At the r2SCAN+rVV10 level, Al2AsI (Cm, monoclinic) (remark: doubtful: it includes the strain energy of another functional's geometry) shows an E_form of -0.30 eV atom⁻¹.
At the PBEsol level, Fe-site Ni in CoFe (R-3m, rhombohedral) (1 of 16 replaced) shows a density of electronic states g(E) within roughly 0.4 eV on either side of the Fermi level of 1.154 states/eV per atom, a spin polarization near EF of -39.79 %, a net spin magnetisation per cell of 63.93 Bohr magnetons and a maximum atom-resolved spin moment of 2.459 Bohr magnetons.
According to PBEsol, the (001) surface of ZrTiO4 (P2/c) (7.6 Å film) has an electron affinity (EA) of 3.74 eV.
According to PBE+D3(BJ), wurtzite cadmium(II) selenide has a calculated smallest direct gap of 0.852 eV. When it is measured, the band gap is 1.74 eV (300 K).